* Ag₂CdGeSe₂Te₂ (110) (space group Fmm2), 9.2 Å slab: DFT-LDA theoretical energy band gap 0.8 eV
* yttrium nickel borocarbide (100) (space group I4/mmm), 5.3 Å slab: DFT-LDA theoretical energy band gap 0.0 eV; vs lab value: bulk YNi2B2C (I4/mmm): band gap 0 eV (a metal, no gap)
* CaGeSeO6 (space group P312): DFT (PBEsol) theoretical energy band gap 2.9 eV
* potassium hexabromoiridate (111) (space group Fm-3m), 5.9 Å slab: BEEF-vdW theoretical energy band gap 0.0 eV